formula	symmetry	method	result
C14 Laves phase Na2Ba	P63/mmc	r²SCAN	Ba 5d partial density of states at the Fermi level per eV per Ba atom 1.13
GaCu₁₈	R-3, No. 148	r²SCAN	Cu 3d partial density of states at the Fermi level per eV per Cu atom 0.10; Ga 4s partial density of states at the Fermi level per eV per Ga atom 0.11; Ga 4p partial density of states at the Fermi level per eV per Ga atom 0.50
Ir₄Ba₃Si₁₆	I4/mmm, No. 139	r²SCAN	Ba 5d partial density of states at the Fermi level per eV per Ba atom 0.36; Ir 5d partial density of states at the Fermi level per eV per Ir atom 0.40; Si 3p partial density of states at the Fermi level per eV per Si atom 0.48
Y3Mg3CuGa2	P-62m	r²SCAN	Y 4d partial density of states at the Fermi level per eV per Y atom 0.65; Cu 3d partial density of states at the Fermi level per eV per Cu atom 0.039; Ga 4s partial density of states at the Fermi level per eV per Ga atom 0.008; Ga 4p partial density of states at the Fermi level per eV per Ga atom 0.38
Sn₄SrSe₈	R-3m, No. 166	r2SCAN+rVV10	Sr 4d partial density of states at the Fermi level per eV per Sr atom 0.31; Sn 5s partial density of states at the Fermi level per eV per Sn atom 0.43; Sn 5p partial density of states at the Fermi level per eV per Sn atom 0.021; Se 4p partial density of states at the Fermi level per eV per Se atom 0.36
La4ScPd15	P4/mmm	r²SCAN	La 5d partial density of states at the Fermi level per eV per La atom 0.35; La 4f partial density of states at the Fermi level per eV per La atom 0.028; Sc 3d partial density of states at the Fermi level per eV per Sc atom 0.29; Pd 4d partial density of states at the Fermi level per eV per Pd atom 0.066
ZnRhSrGe₂	I-4m2, No. 119	r²SCAN	Sr 4d partial density of states at the Fermi level per eV per Sr atom 0.43; Rh 4d partial density of states at the Fermi level per eV per Rh atom 0.93; Zn 3d partial density of states at the Fermi level per eV per Zn atom 0.023; Ge 4s partial density of states at the Fermi level per eV per Ge atom 0.050; Ge 4p partial density of states at the Fermi level per eV per Ge atom 0.44
PtNiCo₂N	P4/mmm, No. 123	r²SCAN	Co 3d partial density of states at the Fermi level per eV per Co atom 1.26; Ni 3d partial density of states at the Fermi level per eV per Ni atom 0.85; Pt 5d partial density of states at the Fermi level per eV per Pt atom 0.49; N 2p partial density of states at the Fermi level per eV per N atom 0.15
Ni₄Co₂Zr	I4/mmm, No. 139	r²SCAN	Zr 4d partial density of states at the Fermi level per eV per Zr atom 0.71; Co 3d partial density of states at the Fermi level per eV per Co atom 0.80; Ni 3d partial density of states at the Fermi level per eV per Ni atom 0.76
Ga₂Ta₅Ge	I4/mcm, No. 140	r²SCAN	Ta 5d partial density of states at the Fermi level per eV per Ta atom 0.53; Ga 4s partial density of states at the Fermi level per eV per Ga atom 0.014; Ga 4p partial density of states at the Fermi level per eV per Ga atom 0.14; Ge 4s partial density of states at the Fermi level per eV per Ge atom 0.014; Ge 4p partial density of states at the Fermi level per eV per Ge atom 0.080
Ni₃BaAs₃	Pm-3n, No. 223	r²SCAN	Ba 5d partial density of states at the Fermi level per eV per Ba atom 0.31; Ni 3d partial density of states at the Fermi level per eV per Ni atom 0.82; As 4s partial density of states at the Fermi level per eV per As atom 0.066; As 4p partial density of states at the Fermi level per eV per As atom 0.57
Ga₂Ir₃Mg₃	Immm, No. 71	r²SCAN	Ir 5d partial density of states at the Fermi level per eV per Ir atom 0.44; Ga 4s partial density of states at the Fermi level per eV per Ga atom 0.036; Ga 4p partial density of states at the Fermi level per eV per Ga atom 0.21
PtRhZr₆	R-3, No. 148	r²SCAN	Zr 4d partial density of states at the Fermi level per eV per Zr atom 1.13; Rh 4d partial density of states at the Fermi level per eV per Rh atom 0.52; Pt 5d partial density of states at the Fermi level per eV per Pt atom 0.25
Hg₃BaSb	I4mm, No. 107	r2SCAN+rVV10	Ba 5d partial density of states at the Fermi level per eV per Ba atom 0.20; Hg 5d partial density of states at the Fermi level per eV per Hg atom 0.006; Sb 5s partial density of states at the Fermi level per eV per Sb atom 0.018; Sb 5p partial density of states at the Fermi level per eV per Sb atom 0.15
SrY2In2	P4/mbm	r²SCAN	Sr 4d partial density of states at the Fermi level per eV per Sr atom 0.38; Y 4d partial density of states at the Fermi level per eV per Y atom 1.05; In 5s partial density of states at the Fermi level per eV per In atom 0.041; In 5p partial density of states at the Fermi level per eV per In atom 0.46
Am₃SbO₃	C2/m, No. 12	r²SCAN	Am 6d partial density of states at the Fermi level per eV per Am atom 0.10; Am 5f partial density of states at the Fermi level per eV per Am atom 1.10; Sb 5s partial density of states at the Fermi level per eV per Sb atom 0.035; Sb 5p partial density of states at the Fermi level per eV per Sb atom 0.47; O 2p partial density of states at the Fermi level per eV per O atom 0.11
VRuIrZn	F-43m	r²SCAN	V 3d partial density of states at the Fermi level per eV per V atom 0.35; Ru 4d partial density of states at the Fermi level per eV per Ru atom 0.091; Ir 5d partial density of states at the Fermi level per eV per Ir atom 0.071; Zn 3d partial density of states at the Fermi level per eV per Zn atom 0.008
MnZrGe	Pnma, No. 62	r²SCAN	Zr 4d partial density of states at the Fermi level per eV per Zr atom 0.39; Mn 3d partial density of states at the Fermi level per eV per Mn atom 0.28; Ge 4s partial density of states at the Fermi level per eV per Ge atom 0.003; Ge 4p partial density of states at the Fermi level per eV per Ge atom 0.050
Ga₂MnY	Cmcm, No. 63	r²SCAN	Y 4d partial density of states at the Fermi level per eV per Y atom 0.59; Mn 3d partial density of states at the Fermi level per eV per Mn atom 0.76; Ga 4s partial density of states at the Fermi level per eV per Ga atom 0.024; Ga 4p partial density of states at the Fermi level per eV per Ga atom 0.23
ZnRuSc	Imma, No. 74	r²SCAN	Sc 3d partial density of states at the Fermi level per eV per Sc atom 0.77; Ru 4d partial density of states at the Fermi level per eV per Ru atom 0.90; Zn 3d partial density of states at the Fermi level per eV per Zn atom 0.021
Sn₃Pd₁₂Ca	P4/mmm, No. 123	r²SCAN	Ca 3d partial density of states at the Fermi level per eV per Ca atom 0.17; Pd 4d partial density of states at the Fermi level per eV per Pd atom 0.39; Sn 5s partial density of states at the Fermi level per eV per Sn atom 0.057; Sn 5p partial density of states at the Fermi level per eV per Sn atom 0.14
rhombohedral Fe₇Th₂	R-3m, No. 166	r²SCAN	Th 6d partial density of states at the Fermi level per eV per Th atom 0.54; Th 5f partial density of states at the Fermi level per eV per Th atom 0.22; Fe 3d partial density of states at the Fermi level per eV per Fe atom 0.58
Rh₅MgY₄	P4/mmm, No. 123	r²SCAN	Y 4d partial density of states at the Fermi level per eV per Y atom 0.26; Rh 4d partial density of states at the Fermi level per eV per Rh atom 0.27
In5Ga2Sn	P-1	r²SCAN	In 5s partial density of states at the Fermi level per eV per In atom 0.097; In 5p partial density of states at the Fermi level per eV per In atom 0.28; Ga 4s partial density of states at the Fermi level per eV per Ga atom 0.078; Ga 4p partial density of states at the Fermi level per eV per Ga atom 0.31; Sn 5s partial density of states at the Fermi level per eV per Sn atom 0.062; Sn 5p partial density of states at the Fermi level per eV per Sn atom 0.49
IrNi₂Te₄	C2/m, No. 12	r²SCAN	Ni 3d partial density of states at the Fermi level per eV per Ni atom 0.67; Ir 5d partial density of states at the Fermi level per eV per Ir atom 0.38; Te 5s partial density of states at the Fermi level per eV per Te atom 0.038; Te 5p partial density of states at the Fermi level per eV per Te atom 0.40
CaMn4Ga8	I4/mmm	r²SCAN	Ca 3d partial density of states at the Fermi level per eV per Ca atom 0.26; Mn 3d partial density of states at the Fermi level per eV per Mn atom 0.70; Ga 4s partial density of states at the Fermi level per eV per Ga atom 0.051; Ga 4p partial density of states at the Fermi level per eV per Ga atom 0.20
Bi₂SnPt₂	P2₁/m, No. 11	r2SCAN+rVV10	Pt 5d partial density of states at the Fermi level per eV per Pt atom 0.20; Sn 5s partial density of states at the Fermi level per eV per Sn atom 0.080; Sn 5p partial density of states at the Fermi level per eV per Sn atom 0.37; Bi 6s partial density of states at the Fermi level per eV per Bi atom 0.030; Bi 6p partial density of states at the Fermi level per eV per Bi atom 0.42
PdFeCa₂N	P4/mmm, No. 123	r²SCAN	Ca 3d partial density of states at the Fermi level per eV per Ca atom 0.12; Fe 3d partial density of states at the Fermi level per eV per Fe atom 0.11; Pd 4d partial density of states at the Fermi level per eV per Pd atom 0.047; N 2p partial density of states at the Fermi level per eV per N atom 0.040
In₄Au₃AgBa₂	P-4m2, No. 115	r²SCAN	Ba 5d partial density of states at the Fermi level per eV per Ba atom 0.78; Ag 4d partial density of states at the Fermi level per eV per Ag atom 0.065; Au 5d partial density of states at the Fermi level per eV per Au atom 0.096; In 5s partial density of states at the Fermi level per eV per In atom 0.057; In 5p partial density of states at the Fermi level per eV per In atom 0.80
ZrAcAsO₂	Cmcm, No. 63	r²SCAN	Ac 6d partial density of states at the Fermi level per eV per Ac atom 0.001; Ac 5f partial density of states at the Fermi level per eV per Ac atom 0.001; Zr 4d partial density of states at the Fermi level per eV per Zr atom 0.010; As 4s partial density of states at the Fermi level per eV per As atom 0.00; As 4p partial density of states at the Fermi level per eV per As atom 0.033; O 2p partial density of states at the Fermi level per eV per O atom 0.001
SrCu2InS4	I-42m	r²SCAN	Sr 4d partial density of states at the Fermi level per eV per Sr atom 0.11; Cu 3d partial density of states at the Fermi level per eV per Cu atom 0.70; In 5s partial density of states at the Fermi level per eV per In atom 0.011; In 5p partial density of states at the Fermi level per eV per In atom 0.042; S 3p partial density of states at the Fermi level per eV per S atom 0.44
SrZnGa2Ge	Imm2	r²SCAN	Sr 4d partial density of states at the Fermi level per eV per Sr atom 0.14; Zn 3d partial density of states at the Fermi level per eV per Zn atom 0.008; Ga 4s partial density of states at the Fermi level per eV per Ga atom 0.051; Ga 4p partial density of states at the Fermi level per eV per Ga atom 0.18; Ge 4s partial density of states at the Fermi level per eV per Ge atom 0.026; Ge 4p partial density of states at the Fermi level per eV per Ge atom 0.21